First-principles data

With PET-MAD-S 1.6 (machine-learned potential), we obtain for Sr4BaS5 (space group I4/m, No. 87) an atomic volume of 29 A^3/atom.

Calculations on CoCu (space group P-3m1, No. 164) with PBEsol yield an average DOS within approximately ±0.2 eV of the Fermi level of 0.752 states/eV per atom, a DOS spin polarization near E_F of -57.02 %, a VRH shear modulus G of 82.07 GPa, a Hill-averaged Young's modulus of 216.3 GPa, a C11 of 349.1 GPa and a C12 of 149.6 GPa.

With PBEsol, we obtain for Ca2NiO3F (space group P4/nmm) an isotropic aggregate V_S of 3.342 km s⁻¹ and a Θ_D (elastic) of 492.4 K.

With AM05, we obtain for Cs2AuIrCl6 (space group Fm-3m, No. 225) an average DOS within approximately ±0.2 eV of the Fermi level of 0.967 states/eV per atom.